DFT results

monoclinic C12H21F2NO3S (P2_1) / DFT-r2SCAN / r2SCAN gap without the coupling: 4.54 eV
cubic Tl2SnCl6 (Fm-3m) / DFT-r2SCAN / r2SCAN gap without the coupling: 2.84 eV
tetragonal Li4NH (I4_1/a) / DFT-r2SCAN / r2SCAN gap without the coupling: 2.47 eV
triclinic Li2C6H4O8S2·2H2O (P-1) / DFT-r2SCAN / r2SCAN gap without the coupling: 3.38 eV